DFT results

We ran PBEsol on CdS [R3m] and found that its softest optical mode frequency at q = 0 (negative if unstable) is 25.78 cm^-1.

We ran PBEsol on AgCuSb [F-43m] (-4.5% biaxial strain in the (001) plane, other dimensions held) and found that its softest optical mode frequency at q = 0 (negative if unstable) is 128.0 cm^-1.

We ran r2SCAN on GdGaO3 [R-3c] (on the lattice of GdAlO3) and found that its softest optical mode frequency at q = 0 (negative if unstable) is -51.73 cm^-1.

When Li2HgBr4 [I-42m] (at 1.5 GPa) is calculated with r²SCAN+D4, the softest optical mode frequency at q = 0 (negative if unstable) is 42.33 cm^-1, the mean electronic dielectric constant ε<sub>∞</sub> is 3.606, the orientationally averaged refractive index in the long-wavelength limit is 1.899 and the Δn (n<sub>e</sub> − n<sub>o</sub>) is -0.032.

We ran PBEsol on Li2ScO2F [P-3m1] and found that its softest optical mode frequency at q = 0 (negative if unstable) is 128.3 cm^-1, its mean electronic dielectric constant ε<sub>∞</sub> is 3.455, its orientationally averaged refractive index in the long-wavelength limit is 1.859 and its Δn (n<sub>e</sub> − n<sub>o</sub>) is -0.255.

We ran r²SCAN+rVV10 on SrIn<sub>2</sub>I<sub>4</sub> [C2/m] (-2.4% biaxial strain in the (010) plane, other dimensions held) and found that its softest optical mode frequency at q = 0 (negative if unstable) is 27.66 cm^-1.

When CdHgZn<sub>2</sub>Se<sub>4</sub> [Cm] (+2% uniaxial strain along [100]) is calculated with HSE06, the softest optical mode frequency at q = 0 (negative if unstable) is 29.15 cm^-1.

When Ag<sub>2</sub>TiSeTe<sub>2</sub> [Cmc2<sub>1</sub>] (on the lattice of Ag2SnSeTe2) is calculated with r2SCAN, the softest optical mode frequency at q = 0 (negative if unstable) is 24.75 cm^-1.

When CaMg2N2O8 [P-3] is calculated with HSE06, the softest optical mode frequency at q = 0 (negative if unstable) is -146.6 cm^-1.

When ordered Zr<sub>0.5</sub>Ti<sub>0.5</sub>Zn<sub>2</sub> [F-43m] (+0.75% biaxial strain in the (001) plane) is calculated with PET-OMat-S (machine-learned potential), the softest optical mode frequency at q = 0 (negative if unstable) is 96.48 cm^-1.

When B<sub>2</sub>Ga<sub>2</sub>Al<sub>3</sub>As<sub>7</sub> [R3m] is calculated with PBEsol, the softest optical mode frequency at q = 0 (negative if unstable) is 37.83 cm^-1.

When AlB<sub>2</sub> [P6/mmm] (+2.4% uniaxial strain along [11-20], other dimensions held) is calculated with PBEsol, the softest optical mode frequency at q = 0 (negative if unstable) is 270.6 cm^-1.

When Cu<sub>4</sub>TiTe<sub>4</sub> [I-42m] (at 2 GPa) is calculated with r2SCAN, the softest optical mode frequency at q = 0 (negative if unstable) is 62.42 cm^-1, the mean electronic dielectric constant ε<sub>∞</sub> is 12.23 and the orientationally averaged refractive index in the long-wavelength limit is 3.497.

When Ac<sub>2</sub>YTl<sub>3</sub>Te<sub>6</sub> [C2/m] (-1% biaxial strain in the (010) plane) is calculated with PBEsol, the softest optical mode frequency at q = 0 (negative if unstable) is 32.81 cm^-1.

We ran r2SCAN on LiHSe [Ama2] and found that its softest optical mode frequency at q = 0 (negative if unstable) is 80.55 cm^-1, its mean electronic dielectric constant ε<sub>∞</sub> is 3.259 and its orientationally averaged refractive index in the long-wavelength limit is 1.805.

We ran MACE-MPA-0 (machine-learned potential) on MoV<sub>4</sub> [I4/m] and found that its softest optical mode frequency at q = 0 (negative if unstable) is 180.3 cm^-1.

When Ag<sub>2</sub>CuAsTe<sub>4</sub> [I-4] (+1% biaxial strain in the (110) plane) is calculated with PET-OMAD-S (machine-learned potential), the softest optical mode frequency at q = 0 (negative if unstable) is 23.10 cm^-1.

We ran r2SCAN on CrSi2-type TaGe<sub>2</sub> (at 10 GPa) and found that its softest optical mode frequency at q = 0 (negative if unstable) is 84.66 cm^-1.

When K<sub>2</sub>ThCu<sub>2</sub>S<sub>4</sub> [C2/m] (+1.5% biaxial strain in the (100) plane, other dimensions held) is calculated with PBEsol, the softest optical mode frequency at q = 0 (negative if unstable) is 67.27 cm^-1.

We ran SevenNet-0 (machine-learned potential) on FeNiP [P-62m] and found that its softest optical mode frequency at q = 0 (negative if unstable) is 58.36 cm^-1.

We ran PBEsol on ZrIrCoAl [F-43m] (-1.2% biaxial strain in the (001) plane) and found that its softest optical mode frequency at q = 0 (negative if unstable) is 159.9 cm^-1.

We ran MACE-MPA-0+D3(BJ) (machine-learned potential) on MgTeO<sub>4</sub> [I-4] and found that its softest optical mode frequency at q = 0 (negative if unstable) is 98.27 cm^-1.

We ran PBEsol on KB<sub>3</sub>S<sub>5</sub> [P1] (-1.2% uniaxial strain along [010]) and found that its softest optical mode frequency at q = 0 (negative if unstable) is 80.11 cm^-1.

We ran HSE06 on Ca<sub>2</sub>CuO<sub>3</sub> [Immm] (+2% biaxial strain in the (100) plane) and found that its softest optical mode frequency at q = 0 (negative if unstable) is 154.0 cm^-1.